Simulation summary

compound, space group, system, method, work function [eV], expt.
NiB, -, "thin (001)-oriented layer, about 9 Å thick, with C for the outermost B", revPBE, 5.07, -
fcc Ir(110) slab, "Fm-3m, No. 225", 6.8 Å film, LDA, 5.11, "work function = 5.42 eV (fcc, single crystal, (110) face, field emission retarding potential)"
InAl3(0001) slab, "P6_3/mmc, No. 194", 10.3 Å film, AM05, 3.98, -
Ni4GeSi(010) slab, "Pmn2_1, No. 31", 5.0 Å film, PBEsol, 4.75, -